TaNBr/ε-TaN(10-11) (N-terminated surface); rev-vdW-DF2; shortest bond from adsorbate Ta to surface N: 1.97 Å; shortest bond from adsorbate Ta to surface Ta: 2.86 Å; shortest bond from adsorbate N to surface Ta: 2.12 Å; Ta-Br bond length within the adsorbate: 2.47 Å; Ta-N bond length within the adsorbate: 1.89 Å